Computed values

pristine am-InGaZnO4 surface, surface O atom (bonded to Ga and In, and to Si of the adsorbate; 0.1 Å below the adsorbate-free surface's top heavy atom) beside intact adsorbed Si2Cl6, 0.86 nm⁻² coverage | HSE06 ΔSCF on r2SCAN+rVV10 geometries (remark: its lab check passed, but had no case like this; one small patch, and a learned potential made the glass; at best metastable, as a reacted form is lower) | BE(O 1s) relative to E_vac of the surface prior to adsorption (single-line experimental calibration) 537.75 eV | binding energy offset of the oxygen 1s photoemission peak from the substrate's own peak 1.71 eV
Si (space group Fd-3m, no. 227), As substituting for Si at the Lomer dislocation, Burgers vector 1/2⟨110⟩, line along ⟨110⟩, glide plane (001), core structure: 5/7 ring, one defect per 15.4 Å of line | r²SCAN (remark: the crystal between the cell's cores is strongly sheared) | nearest-neighbor distance of As at the dislocation core, charge state +1 2.32 Å | q_Löwdin(As) at the dislocation core, defect charge q = +1 0.06 e | distance from the dislocation core center to the most stable site, q = +1 4.0 Å | excess Voronoi cell volume in the defect-free core at its preferred segregation site (charge state +1) -10.9 %
gas-phase reaction SiH3Cl → SiH2Cl + H | a collision-limit estimate on r2SCAN-D4//PBE0-D3(BJ) with Lindemann falloff (remark: not checked against measurements) | upper bound on the rate constant as log10(k/s⁻¹), 300 °C, 100 Pa N2 -19.2
amorphous HfO2 with 6.7 OH per 100 Å² of surface, HfCl4 adsorbed on a full inhibitor layer of bis(dimethylamino)dimethylsilane (bound by SiMe2(NMe2)2 + H* → SiC4H12N* + C2H7N; 1.7 per nm²), less one molecule per cell,, slab cell with a surface area of 1.19 nm² | transition-state theory on ωB97M-V//r2SCAN+rVV10 (remark: not checked against measurements; one patch of a glass that a learned potential made; with estimated vibrations) | molecular desorption activation energy from the local Arrhenius slope at 250 °C 2.25 eV | log10 of the molecular desorption rate constant in s⁻¹ at 150 °C -8.7 | log10 of the molecular desorption rate constant in s⁻¹ at 250 °C -3.5 | log10 of the molecular desorption rate constant in s⁻¹ at 350 °C 0.0
gas-phase reaction Te(OMe)2 + NH3 → Te(NH2)(OMe) + MeOH | transition-state theory on ωB97M-V//PBE0-D3(BJ) (remark: not checked against measurements; the barrier from the reactants' complex may be much higher) | base-10 logarithm of the per-molecule reaction rate in s⁻¹ at 200 °C and p(co-reactant) = 100 Pa -6.3 | base-10 logarithm of the per-molecule reaction rate in s⁻¹ at 300 °C and p(co-reactant) = 100 Pa -4.8 | base-10 logarithm of the per-molecule reaction rate in s⁻¹ at 400 °C and p(co-reactant) = 100 Pa -3.7
bare monoclinic ZrO2(-111), ordered monolayer of the amine C8H19N (R-NH2 → RNH2*, R = octyl) | BEEF-vdW on rev-vdW-DF2 geometries (remark: not checked against measurements; a small difference, which magnifies errors) | incremental reaction energy per added molecule (2.25 → 4.51 nm⁻², negative if exothermic) -0.7 eV
the reaction BN(CH3)2* → N(CH3)2* + B* on Mo(111) | optB88-vdW//rev-vdW-DF2 (remark: the same calculation in rev-vdW-DF2 missed its lab check) | activation barrier relative to the adsorbed reactant 1.09 eV
amorphous In-Zn oxide (In:Zn = 1:3), O atom (bonded to 1 In and 3 Zn; 3.15 Å from the defect) at interstitial H (charge -1; as H on metal; nearest metals Zn at 1.7 Å, Zn at 1.7 Å, In at 2.6 Å, Zn at 2.8 Å and Zn at 3.0 Å) | r²SCAN (remark: such values missed their lab check; a learned potential made the glass; usually not the lowest form at this charge; includes a lasting rearrangement of the glass) | ¹⁷O C_Q -1.95 MHz | EFG asymmetry parameter η 0.64